First-principles data

1. Hf4 S6 Se4 Zr1 (P3m1, no. 156): PET-MAD-S 1.6+D3(BJ) (machine-learned potential) (remark: without LO-TO splitting) maximum zone-center phonon frequency (no LO-TO splitting) 326 cm^-1
2. Ce1 Co1 Ge3 (I4mm, no. 107), +1% uniaxial strain along [100]: PET-OMat-S (machine-learned potential) (remark: without LO-TO splitting) maximum zone-center phonon frequency (no LO-TO splitting) 296 cm^-1